Calculated properties

HSE gives Ru on Mo's site beside an adatom of H in free-standing monolayer 2H-MoS2 (remark: a hybrid suits the metal reservoir poorly; a lower bound, as the guest's own compounds aren't counted; not checked against measurements) an E_form (neutral, Mo-rich, Ru ref. hcp Ru, H ref. H₂ gas) of 3.06 eV and an E_form (neutral, S-rich, Ru ref. hcp Ru, H ref. H₂ gas) of 0.14 eV. rev-vdW-DF2 gives free-standing 2H-MoSe₂ ML with Hf at one Mo site and an H atom adsorbed beside it (remark: the same atoms are lower as another defect; a lower bound, as the guest's own compounds aren't counted; not checked against measurements) an E_form (neutral, Mo-rich, Hf ref. hcp Hf, H ref. H₂ gas) of 0.07 eV and an E_form (neutral, Se-rich, Hf ref. hcp Hf, H ref. H₂ gas) of -1.78 eV. r2SCAN+rVV10 gives Nb on W's site beside P on S's site in free-standing monolayer 2H-WS₂ (remark: a lower bound, as the guest's own compounds aren't counted; not checked against measurements) a formation energy when neutral (W-rich, with Nb from bcc Nb and P from black P) of 0.25 eV and a formation energy when neutral (S-rich, with Nb from bcc Nb and P from black P) of -1.03 eV.